DFT results

Compound & Space group & System & expt. & Method & Result \\
\hline
Pd2Au & Immm & strained +2.25% in shear between [100] and [010] & - & EAM (force field) & lowest zone-centre optic mode frequency (negative when imaginary) 88.29 cm-1 \\
La2ScAlO6 & R-3 & (0001) in-plane biaxial strain of +1.6%, no out-of-plane cell relaxation & - & DFT-PBEsol & lowest zone-centre optic mode frequency (negative when imaginary) 46.12 cm-1; average high-frequency dielectric constant 4.962; n_avg (long-wavelength limit, mean over directions) 2.228; extraordinary minus ordinary refractive index -0.082 \\
PbSrHfTiO6 & F-43m & - & - & DFT-PBE & lowest zone-centre optic mode frequency (negative when imaginary) -120.4 cm-1; average high-frequency dielectric constant 6.270 \\
CdSiO3 & R32 & on the lattice of ZnSiO3 & unstrained CdSiO3 (orthorhombic): refractive index = 1.739 (at 589 nm, single value) & DFT-PBEsol & lowest zone-centre optic mode frequency (negative when imaginary) -66.05 cm-1; average high-frequency dielectric constant 3.962; n_avg (long-wavelength limit, mean over directions) 1.990; extraordinary minus ordinary refractive index -0.064 \\
Al2NP & R3m & - & - & DFT (LDA) & lowest zone-centre optic mode frequency (negative when imaginary) 150.2 cm-1 \\
LiScCo4Se8 & F-43m & - & - & DFT-PBEsol & lowest zone-centre optic mode frequency (negative when imaginary) 77.43 cm-1 \\
TiTa2V5C4 & P3m1 & - & - & SevenNet-l3i5 (machine-learned potential) & lowest zone-centre optic mode frequency (negative when imaginary) 42.25 cm-1 \\
hcp Ag & - & - & - & SCC-DFTB (tight binding) & lowest zone-centre optic mode frequency (negative when imaginary) 39.52 cm-1 \\
Li2YBiS4 & C2/m & - & - & SevenNet-l3i5+D3(BJ) (machine-learned potential) & lowest zone-centre optic mode frequency (negative when imaginary) 65.53 cm-1 \\
SbAlP2 & R3m & - & - & PET-OMAD-S (machine-learned potential) & lowest zone-centre optic mode frequency (negative when imaginary) 63.24 cm-1 \\
CsLiH4SO5 & Cm & -3% biaxial strain in the (001) plane & - & DFT-PBE & lowest zone-centre optic mode frequency (negative when imaginary) 44.46 cm-1; average high-frequency dielectric constant 2.455; n_avg (long-wavelength limit, mean over directions) 1.567 \\
Zr5SiN8 & I-4 & - & - & DFT (LDA) & lowest zone-centre optic mode frequency (negative when imaginary) -71.93 cm-1; average high-frequency dielectric constant 9.175; n_avg (long-wavelength limit, mean over directions) 3.029 \\
ScCu2GaO4 & C2/m & - & - & DFT-PBEsol & lowest zone-centre optic mode frequency (negative when imaginary) 75.62 cm-1; average high-frequency dielectric constant 6.100; n_avg (long-wavelength limit, mean over directions) 2.470 \\
Al2PSb & P3m1 & under uniaxial strain of -1% in the [11-20] direction & - & DFT (r2SCAN) & lowest zone-centre optic mode frequency (negative when imaginary) 75.68 cm-1 \\
ScSbSe2Te & R3m & - & - & PBE+D3(BJ) & lowest zone-centre optic mode frequency (negative when imaginary) 52.23 cm-1 \\
B1 LaSb & - & (001) in-plane biaxial strain of +2%, no out-of-plane cell relaxation & - & DFT-PBE & lowest zone-centre optic mode frequency (negative when imaginary) 100.5 cm-1 \\
InGa3N3As & P3m1 & - & - & PET-OMat-S (machine-learned potential) & lowest zone-centre optic mode frequency (negative when imaginary) 59.41 cm-1 \\
WPt6Al6 & Cm & - & - & PET-OMat-S (machine-learned potential) & lowest zone-centre optic mode frequency (negative when imaginary) 65.26 cm-1 \\
ZnO & F-43m & (110)-plane biaxial strain: -3% & - & PET-OMat-S (machine-learned potential) & lowest zone-centre optic mode frequency (negative when imaginary) 375.9 cm-1 \\
D019 Ti3Ga & - & under uniaxial strain of -1.5% in the [11-20] direction & - & DFT-PBEsol & lowest zone-centre optic mode frequency (negative when imaginary) 131.7 cm-1 \\
Ruddlesden-Popper Sr2TiO4 & - & (100)-plane biaxial strain: +0.75% & - & DFT (r2SCAN) & lowest zone-centre optic mode frequency (negative when imaginary) 110.7 cm-1 \\
AgCuAl2 & P2/m & - & - & PET-OMAD-S (machine-learned potential) & lowest zone-centre optic mode frequency (negative when imaginary) 71.94 cm-1 \\
LiHSbNbO6 & R3 & - & - & SevenNet-l3i5+D3(BJ) (machine-learned potential) & lowest zone-centre optic mode frequency (negative when imaginary) -1364 cm-1 \\
In2SeS & R3m & - & - & PET-OMAD-S+D3(BJ) (machine-learned potential) & lowest zone-centre optic mode frequency (negative when imaginary) 53.65 cm-1 \\